Calculated properties

[r²SCAN+rVV10] hydroxylated (0001) surface of α-Al2O3 with a bridging OH density of 15.3 nm⁻², surface Al atom (bonded to 5 O, and to F of the adsorbate; 0.9 Å below the adsorbate-free surface's top heavy atom) beside reacted PF5 (split into F4HOP (with OH from the slab, with no bond to the surface) and F (on Al)), at a coverage of 0.73/nm² (remark: other products may be lower): shortest bond length Al-O = 1.80 Å, longest bond length Al-O = 1.94 Å, bond length Al-F (to the adsorbate) = 1.79 Å